Formula, Symmetry, Case, Functional, "Calculated smallest direct band-gap energy Eg,dir [eV]"
K2AgVS4, Fddd, lattice parameters and atomic positions from r2SCAN+rVV10, LC-ωPBE, 7.17